NbMo2VSi4 (space group Pmm2)
functional: DFT-PBEsol
bulk modulus: 191 GPa

Ca4P2HI (space group R-3m)
functional: DFT-PBEsol
bulk modulus: 33 GPa

Al7P4As3 (space group R3m)
functional: PET-OMAD-S (machine-learned potential)
bulk modulus: 77 GPa

TaNbRu3Co3 (space group P4mm)
functional: SevenNet-0 (machine-learned potential)
bulk modulus: 227 GPa